Simulation summary

r²SCAN gives LaTiAsO2 [Cmcm] a La 5d orbital occupancy per atom of 1.3, a La 5d-band center vs. E_F (occupied states) of -4.13 eV, a La 4f orbital occupancy per atom of 0.2, a La 4f-band center vs. E_F (occupied states) of -3.08 eV, a Ti 3d orbital occupancy per atom of 2.4 and a Ti 3d-band center vs. E_F (occupied states) of -3.36 eV.

r2SCAN+rVV10 predicts that C20H8CoN6S8 [P-1] has a Co 3d orbital occupancy per atom of 7.7, a Co 3d-band center vs. VBM (occupied states) of -1.74 eV, a C 2p orbital occupancy per atom of 2.6, a C 2p-band center vs. VBM (occupied states) of -5.66 eV, a N 2p orbital occupancy per atom of 3.5 and a N 2p-band center vs. VBM (occupied states) of -4.34 eV.

r2SCAN+rVV10 predicts that C40H26Br2 [C2] has a C 2p orbital occupancy per atom of 3.1, a H 1s orbital occupancy per atom of 0.7, a H 1s-band center vs. VBM (occupied states) of -6.23 eV, a Br 4p orbital occupancy per atom of 5.1 and a Br 4p-band center vs. VBM (occupied states) of -2.94 eV.

r2SCAN+rVV10 gives C2H6CdO6 [P2_1/c] an O 2p orbital occupancy per atom of 4.9 and an O 2p-band center vs. VBM (occupied states) of -3.20 eV.

r2SCAN+rVV10 gives GeSb2Te4 [R3m] a Te 5s orbital occupancy per atom of 1.9, a Te 5s-band center vs. VBM (occupied states) of -11.57 eV, a Te 5p orbital occupancy per atom of 4.2 and a Te 5p-band center vs. VBM (occupied states) of -3.12 eV.

r²SCAN predicts that GdO2H2Cl [P2_1/m] has a Gd 5d orbital occupancy per atom of 1.1, a Gd 5d-band center vs. VBM (occupied states) of -2.55 eV, a Gd 4f orbital occupancy per atom of 7.1, a Gd 4f-band center vs. VBM (occupied states) of -2.47 eV, an O 2p orbital occupancy per atom of 4.9 and an O 2p-band center vs. VBM (occupied states) of -2.55 eV.

r²SCAN predicts that Ir3Nb2Mg [P4/mmm] has a Nb 4d orbital occupancy per atom of 4.1, a Nb 4d-band center vs. E_F (occupied states) of -3.05 eV, an Ir 5d orbital occupancy per atom of 8.0 and an Ir 5d-band center vs. E_F (occupied states) of -3.13 eV.

r2SCAN+rVV10 predicts that K2TiO6H6 [R-3] has a K 3p orbital occupancy per atom of 6.0, a K 3p-band center vs. VBM (occupied states) of -10.98 eV, a Ti 3d orbital occupancy per atom of 1.9, a Ti 3d-band center vs. VBM (occupied states) of -3.03 eV, an O 2p orbital occupancy per atom of 5.1 and an O 2p-band center vs. VBM (occupied states) of -2.27 eV.

r²SCAN predicts that Ga3CuNi6 [P2_1/m] has a Ni 3d orbital occupancy per atom of 8.9, a Ni 3d-band center vs. E_F (occupied states) of -1.87 eV, a Cu 3d orbital occupancy per atom of 9.7, a Cu 3d-band center vs. E_F (occupied states) of -3.05 eV, a Ga 4s orbital occupancy per atom of 1.2 and a Ga 4s-band center vs. E_F (occupied states) of -7.68 eV.

r²SCAN gives InSc2Ge2 [P4/mbm] a Ge 4s orbital occupancy per atom of 1.3, a Ge 4s-band center vs. E_F (occupied states) of -9.37 eV, a Ge 4p orbital occupancy per atom of 3.1 and a Ge 4p-band center vs. E_F (occupied states) of -3.59 eV.

r²SCAN gives ScY2 [R3m] an Y 4d orbital occupancy per atom of 2.1, an Y 4d-band center vs. E_F (occupied states) of -1.02 eV, a Sc 3d orbital occupancy per atom of 1.7 and a Sc 3d-band center vs. E_F (occupied states) of -0.82 eV.

r²SCAN predicts that ScCo2In [Pmma] has an In 5p orbital occupancy per atom of 2.6 and an In 5p-band center vs. E_F (occupied states) of -3.02 eV.

r2SCAN+rVV10 predicts that HgCdS2 [I-42d] has a Hg 5d orbital occupancy per atom of 10, a Hg 5d-band center vs. VBM (occupied states) of -6.24 eV, a Cd 4d orbital occupancy per atom of 10, a Cd 4d-band center vs. VBM (occupied states) of -7.85 eV, a S 3p orbital occupancy per atom of 5.1 and a S 3p-band center vs. VBM (occupied states) of -2.37 eV.

r²SCAN predicts that Zn2Ni3Hf2 [R-3m] has a Hf 5d orbital occupancy per atom of 3.4, a Hf 5d-band center vs. E_F (occupied states) of -2.84 eV, a Ni 3d orbital occupancy per atom of 8.9, a Ni 3d-band center vs. E_F (occupied states) of -2.44 eV, a Zn 3d orbital occupancy per atom of 9.9 and a Zn 3d-band center vs. E_F (occupied states) of -7.52 eV.

r2SCAN+rVV10 predicts that ZrH2I2Br2 [C2/m] has a Zr 4d orbital occupancy per atom of 2.6, a H 1s orbital occupancy per atom of 1.0, a H 1s-band center vs. VBM (occupied states) of -4.29 eV, an I 5p orbital occupancy per atom of 5.2, an I 5p-band center vs. VBM (occupied states) of -1.75 eV and a Br 4p orbital occupancy per atom of 5.3.

r2SCAN+rVV10 gives Ba2MnS3 [Pnma] a Ba 5p orbital occupancy per atom of 6.0, a Ba 5p-band center vs. VBM (occupied states) of -12.18 eV, a Mn 3d orbital occupancy per atom of 5.4, a Mn 3d-band center vs. VBM (occupied states) of -2.33 eV, a S 3p orbital occupancy per atom of 5.3 and a S 3p-band center vs. VBM (occupied states) of -1.94 eV.